Simulation summary

pristine (-111) facet of m-HfO2, F atom (in C5HF6O2; bonded to C; F-C 1.34 Å; one of 3 alike) of reacted hexafluoroacetylacetone (enol) (split into C5HF6O2 (on Hf) and H (on O)), at a coverage of 0.76/nm² by r2SCAN ΔSCF on r2SCAN+rVV10 geometries (remark: its lab check passed, but had no case like this; other products may be lower) -> F 1s XPS peak position on a binding-energy scale zeroed at the adsorbate-free surface's vacuum level and calibrated with one measured line 693.50 eV
amorphous Al2O3 surface with F at an areal density of 7.2 atoms/nm², F atom (bonded to Si, and to Al of the surface; F-Si 1.73 Å, F-surface Al 1.98 Å) of intact adsorbed SiF4, at a coverage of 0.90/nm² by HSE06 ΔSCF on r2SCAN+rVV10 geometries (remark: its lab check passed, but had no case like this; one small patch, and a learned potential made the glass; the surface is metastable, as it has a lower form; at best metastable, as a reacted form is lower; a bond of the surface opens) -> F 1s XPS peak position on a binding-energy scale zeroed at the adsorbate-free surface's vacuum level and calibrated with one measured line 693.36 eV
α-cristobalite SiO2(101) surface with 4.9 single silanol groups per nm², F atom (bonded to W; accepting an H bond from O; one of 4 alike) of intact adsorbed WOF4, at a coverage of 0.61/nm² by HSE06 ΔSCF on r2SCAN+rVV10 geometries (remark: its lab check passed, but had no case like this) -> F 1s XPS peak position on a binding-energy scale zeroed at the adsorbate-free surface's vacuum level and calibrated with one measured line 691.93 eV
(2×2)-O/Ru(0001) (0.25 ML, hcp hollow), F atom (bonded to Hf; one of 2 alike) of intact adsorbed HfF4, at a coverage of 0.99/nm² by RPBE ΔSCF on r2SCAN+rVV10 geometries (remark: its lab check passed, but had no case like this) -> BE(F 1s) relative to the Fermi edge with single-line experimental calibration 684.24 eV
F–Si(100)(2×1) with one Si–F bond per dimer atom, surface F atom (bonded to Si of the adsorbate; 0.3 Å above the adsorbate-free surface's top heavy atom) beside reacted SiHCl3 (split into Cl2FHSi (with F from the slab, with no bond to the surface) and Cl (on Si)), at a coverage of 0.85/nm² by r2SCAN ΔSCF on r2SCAN+rVV10 geometries (remark: its lab check passed, but had no case like this; other products may be lower) -> F 1s XPS peak position on a binding-energy scale zeroed at the adsorbate-free surface's vacuum level and calibrated with one measured line 692.28 eV